ZnF2(110) plus one ZnF2 unit, reaction ZnCl* + F* + SiCl4(g) → ZnCl2* + SiFCl3(g) at the added Zn atom (originally bonded to 5 F), 1.65 nm^2 surface supercell by HSE06-D3(BJ)//r2SCAN+rVV10 (remark: not checked against measurements) → reaction energy of the ligand's uptake -0.88 eV